Computed values

## amorphous Al2O3 with 7.2 F per nm², ligand transfer F* + HCl → Cl* + HF, which hands Cl to a top Al atom (originally bonded to 2 O and 2 F), 1.11 nm² cell
r²SCAN+rVV10 results
remark: one patch of a glass that a learned potential made; the surface is metastable, as it has a lower form
transition-state Bader charge of the reacting Al atom: 2.60 e
transition-state Bader charge of the reacting F atom: -0.79 e
transition-state Bader charge of the reacting H atom: 0.58 e
transition-state Bader charge of the reacting Cl atom: -0.64 e